DFT results

- amorphous InGaZnO4 (cooled at 270 K/ps), O atom (bonded to 2 In and 2 Zn; 2.84 Å from the defect) at an O vacancy (charge +2; the missing O was bonded to 2 Ga and 1 Zn; nearest metals Ga at 2.1 Å, Ga at 2.7 Å, Zn at 2.7 Å, Ga at 3.4 Å and Zn at 3.9 Å): r²SCAN (remark: such values missed their lab check; a learned potential made the glass) quadrupole coupling C_Q of ¹⁷O 2.45 MHz, field-gradient asymmetry η 0.58